## a Si dangling bond (backed by three Si) near the interface of HfO2 on Si(001), 0.7 Å into the Si from interface 2, the lower (001) face of Si against HfO2, total charge 0, reaction: Si• + NH3 → Si-NH2 + H
HISS results
remark: one path at one site in one model; the released atom ends up bonded, not free; more than one step, with one saddle converged; not checked against measurements
relative energy of the transition state (zero: separated neutral dangling bond and NH₃ gas molecule): 0.53 eV

## SiO₂ on Si₀.₇₅Ge₀.₂₅(001) with the in-plane lattice parameter of the Si₀.₇₅Ge₀.₂₅ fixed to that of Si, Si dangling bond (backed by two Si and one Ge, a centre of the Pb family) near the interface, 0.9 Å into the Si0.75Ge0.25 from interface 1, total charge 0, reaction: Si• + NH3 → Si-NH2 + H
RPBE results
remark: one path at one site in one model; the bonds that change differ from those named; the released atom ends up bonded, not free; may include a change elsewhere in the stack; not checked against measurements
relative energy of the transition state (zero: separated neutral dangling bond and NH₃ gas molecule): 1.22 eV